Simulation summary

When Ta4Rh5Sb5 [I-4] (at 600 K) is calculated with r²SCAN, the lattice thermal conductivity within one 100 nm grain (a) is 3.5 W/(m K), the lattice thermal conductivity within one 100 nm grain (b) is 3.5 W/(m K) and the lattice thermal conductivity within one 100 nm grain (c) is 3.6 W/(m K).
When copper selenate [P2₁/m, monoclinic] (temperature: 300 K) is calculated with r²SCAN, the lattice thermal conductivity within one 100 nm grain (a) is 3.8 W/(m K), the lattice thermal conductivity within one 100 nm grain (b) is 2.5 W/(m K) and the lattice thermal conductivity within one 100 nm grain (c) is 2.0 W/(m K).
When ordered CdGeAs₁.₅P₀.₅ [C2, monoclinic] (temperature: 600 K) is calculated with r²SCAN+rVV10, the lattice thermal conductivity within one 100 nm grain (a) is 1.6 W/(m K), the lattice thermal conductivity within one 100 nm grain (b) is 1.8 W/(m K) and the lattice thermal conductivity within one 100 nm grain (c) is 1.7 W/(m K).
We ran r²SCAN+U on the lithium chromium chloride LiCrCl₄ [Imma, orthorhombic] (temperature: 300 K) and found that its lattice thermal conductivity within one 100 nm grain (a) is 4.3 W/(m K), its lattice thermal conductivity within one 100 nm grain (b) is 1.0 W/(m K) and its lattice thermal conductivity within one 100 nm grain (c) is 1.1 W/(m K).
When calcium pyrotantalate [C2/m, monoclinic] (temperature: 600 K) is calculated with r²SCAN, the lattice thermal conductivity within one 100 nm grain (a) is 2.6 W/(m K), the lattice thermal conductivity within one 100 nm grain (b) is 1.8 W/(m K) and the lattice thermal conductivity within one 100 nm grain (c) is 2.0 W/(m K).
We ran r²SCAN+rVV10 on YInSe3 [P3m1] (at 300 K) and found that its lattice thermal conductivity within one 100 nm grain (a) is 5.2 W/(m K), its lattice thermal conductivity within one 100 nm grain (b) is 5.2 W/(m K) and its lattice thermal conductivity within one 100 nm grain (c) is 0.70 W/(m K).
When the silver gallium tin selenide AgGaSnSe₄ [I-4, tetragonal] (temperature: 300 K) is calculated with r²SCAN+rVV10, the lattice thermal conductivity within one 100 nm grain (a) is 1.2 W/(m K), the lattice thermal conductivity within one 100 nm grain (b) is 1.2 W/(m K) and the lattice thermal conductivity within one 100 nm grain (c) is 1.4 W/(m K).
When Cu2Ga2SeS3 [C2] (at 300 K) is calculated with r²SCAN, the lattice thermal conductivity within one 100 nm grain (a) is 3.7 W/(m K), the lattice thermal conductivity within one 100 nm grain (b) is 3.3 W/(m K) and the lattice thermal conductivity within one 100 nm grain (c) is 3.6 W/(m K).